First-principles data

In_1 on Pt(111) / r²SCAN+rVV10 (remark: the program warned about an electronic state) / distance to the closest Pt atom at the energetically most favorable site: 2.72 Å / height above the topmost atom of the clean surface at the most stable adsorption site: 2.22 Å / q_Bader at the most stable adsorption site: 0.66 e / absolute Hirshfeld spin moment of the adatom at its most stable site: 0.00 Bohr magnetons / energy in the hcp hollow less that in the fcc hollow: -0.009 eV